DFT results

* MgZnIn in P-6m2, (11-20) surface, 9.3 Å film: r2SCAN+SOC (remark: doubtful) DOS within ~0.2 eV of E_F 0.438 states/eV per atom
* Cu1 Pt5 in P4/mmm, no. 123, (110) surface, 7.8 Å film: DFT-LDA (remark: doubtful) DOS within ~0.2 eV of E_F 1.474 states/eV per atom
* Pd3 Se1 in Cmcm, no. 63, (110) surface, 13.6 Å film: HISS DOS within ~0.2 eV of E_F 0.364 states/eV per atom
* delta-Pd2Al3 in P-3m1: optB88-vdW DOS within ~0.2 eV of E_F 0.230 states/eV per atom
* Mo1 P4 Ta1 W2 in P-6m2, no. 187, (11-20) surface, 6.5 Å film: optB88-vdW DOS within ~0.2 eV of E_F 0.847 states/eV per atom
* V2GaC MAX phase, (10-10) surface, 10.0 Å film: r2SCAN+SOC DOS within ~0.2 eV of E_F 0.730 states/eV per atom
* Ru1 V2 in P-3m1, no. 164, (10-10) surface, 10.9 Å film: r2SCAN+D3(BJ)-ATM+SOC DOS within ~0.2 eV of E_F 0.847 states/eV per atom
* In1 Sn2 Y2 in P4/mbm, no. 127: HISS (remark: doubtful) DOS within ~0.2 eV of E_F 0.504 states/eV per atom
* RhPt4Al5 in P4/m: DFT-LDA DOS within ~0.2 eV of E_F 0.348 states/eV per atom
* Pd2 Si2 Y1 in I4/mmm, no. 139, (100) surface, 8.2 Å film: MS-PBEl (remark: doubtful) DOS within ~0.2 eV of E_F 0.550 states/eV per atom
* Cr1 P1 Pd1 in P-62m, no. 189, (10-10) surface, 5.5 Å film: r²SCAN DOS within ~0.2 eV of E_F 0.441 states/eV per atom, spin polarisation near the Fermi level 48.77 %, largest local magnetic moment (spin contribution) 3.574 μB
* Al2 In1 Ti3 in P4/mmm, no. 123, (110) surface, 6.1 Å film: r²SCAN DOS within ~0.2 eV of E_F 1.207 states/eV per atom
* Li1 O3 in Imm2, no. 44, (100) surface, 6.8 Å film: DFT-LDA DOS within ~0.2 eV of E_F 0.402 states/eV per atom
* cherepanovite (RhAs): HSE DOS within ~0.2 eV of E_F 0.291 states/eV per atom
* Pd1 Sc2 Si2 in P4/mbm, no. 127: r2SCAN+D3(BJ) DOS within ~0.2 eV of E_F 0.506 states/eV per atom
* N4 Nb2 W1 Zr1 in P3m1, no. 156, (11-20) surface, 5.9 Å film: HSE DOS within ~0.2 eV of E_F 0.317 states/eV per atom
* C54 TiSi2 in Fddd, (110) surface, 6.2 Å film: DFT-LDA DOS within ~0.2 eV of E_F 0.503 states/eV per atom
* Ag5In2Sn2 in P-1: GGA-PBEsol DOS within ~0.2 eV of E_F 0.274 states/eV per atom
* Rh2 Sn1 in Pnma, no. 62, (110) surface, 5.0 Å film: HSE DOS within ~0.2 eV of E_F 0.697 states/eV per atom
* Fe4Co3 in R-3m, (0001) surface, 11.3 Å film: HSE DOS within ~0.2 eV of E_F 0.207 states/eV per atom, spin polarisation near the Fermi level 33.56 %, largest local magnetic moment (spin contribution) 3.428 μB
* Ga2 La5 in C2/c, no. 15, (001) surface, 8.7 Å film: GGA-PBEsol (remark: doubtful: the cells may differ in a second way, such as a distortion that only some of them made, so their differences needn't come from the stated change) DOS within ~0.2 eV of E_F 1.272 states/eV per atom
* ReB2-type RuB2 in P63/mmc, (10-10) surface, 10.0 Å film: DFT-LDA DOS within ~0.2 eV of E_F 0.370 states/eV per atom
* Ca1 Ga1 Sc1 Zn1 in F-43m, no. 216, (110) surface, 12.2 Å film: r2SCAN+SOC DOS within ~0.2 eV of E_F 0.484 states/eV per atom
* Pd4Ni2Ge2Si in Amm2: r²SCAN DOS within ~0.2 eV of E_F 0.250 states/eV per atom
* In2 Mg1 Rh3 in P-3m1, no. 164, (10-10) surface, 15.5 Å film: GGA-PBEsol DOS within ~0.2 eV of E_F 0.406 states/eV per atom
* Li2CdTl in F-43m, (110) surface, 7.1 Å film: r2SCAN+D4 DOS within ~0.2 eV of E_F 0.369 states/eV per atom
* Al2 Au7 Mg1 in I4/mmm, no. 139: vdW-DF3-opt1 DOS within ~0.2 eV of E_F 0.292 states/eV per atom
* Ga4 Mg2 Zn3 in Fmmm, no. 69, (110) surface, 8.8 Å film: BEEF-vdW (remark: doubtful: the cells may differ in a second way, such as a distortion that only some of them made, so their differences needn't come from the stated change) DOS within ~0.2 eV of E_F 0.330 states/eV per atom
* Pt8Ag in P-31m, (0001) surface, 20.4 Å film: HSE DOS within ~0.2 eV of E_F 1.031 states/eV per atom
* Co1 Ni4 Pt2 in C2/m, no. 12, (100) surface, 8.4 Å film: HISS DOS within ~0.2 eV of E_F 0.263 states/eV per atom, spin polarisation near the Fermi level -15.67 %, largest local magnetic moment (spin contribution) 2.531 μB
* Ag2 In2 Sn1 in P4/mbm, no. 127, (100) surface, 12.3 Å film: GGA-PBEsol (remark: doubtful) DOS within ~0.2 eV of E_F 0.413 states/eV per atom
* Al2 Co3 Mo1 in P4/mmm, no. 123, (101) surface, 13.1 Å film: HSE DOS within ~0.2 eV of E_F 0.202 states/eV per atom